formula & symmetry & system & method & result \\
\hline
ordered Mg$_{0.75}$Zn$_{0.25}$Te & I$\bar{4}$2m & - & DD-RSH-CAM with spin-orbit coupling & theoretical excess of the least direct gap over the band gap by DD-RSH-CAM 0.00 eV \\
TiMo$_7$ & P4/mmm & (210) surface & DFT-r2SCAN & surface energy 3.3 J/m² \\
Cu$_{72}$SnSi$_{23}$ & P$\bar{6}$m2 & - & DFT-r2SCAN & density 7.86 g/cm³; energy above competing phases 31 meV/atom; cohesive energy 4.12 eV/atom; states at Fermi level 0.26 per eV per atom \\
ScInS$_3$ & C2/m & - & r2SCAN+rVV10 & volume 22 Å³ per atom \\
Li$_2$AlBO$_4$ & I$\bar{4}$ & (101) surface & DFT-r2SCAN & surface energy 1.1 J/m² \\
Mn2Al5 & P63/mmc & - & r2SCAN, from the Fermi surface & mean plasma frequency 1.97 eV \\
MgZnS2 & P-4m2 & - & the study of doping limits (r2SCAN, against HSE06's band edges) & n-type doping limit below the conduction-band bottom 0.023 eV; p-type doping limit above the valence-band top 0.19 eV \\
Mg$_3$MnNi$_2$ & Fd$\bar{3}$m & (331) surface & DFT-r2SCAN & surface energy 1.4 J/m² \\